{"compound": "Hf5N4", "space_group": "I4/m, No. 87", "method": "DFT (r2SCAN)", "density of states within about 0.2 eV of the Fermi level [states/eV per atom]": 0.411}